Simulation summary

- a single Sb adatom at an A step (with a square microfacet) of Ag(111): transition-state theory on r2SCAN+rVV10 (remark: this method missed its lab check on barriers) ledge-diffusion hop rate per path along the step bottom at 25 °C 460000 s⁻¹, ledge-diffusion hop rate per path along the step bottom at 100 °C 1e+07 s⁻¹, ledge-diffusion hop rate per path along the step bottom at 250 °C 3.6e+08 s⁻¹, ledge-diffusion hop rate per path along the step bottom at 400 °C 2.6e+09 s⁻¹